Au$_2$MgF$_8$ [C2/m, No. 12]
functional: r2SCAN+D3(BJ)
shortest bond length from Au to its first coordination sphere: 1.911 Å
longest Au–X distance (X = first-shell neighbor): 1.950 Å

In$_3$AuBa$_2$ [Cm, No. 8]
functional: r²SCAN
shortest bond length from Au to its first coordination sphere: 2.908 Å
longest Au–X distance (X = first-shell neighbor): 3.859 Å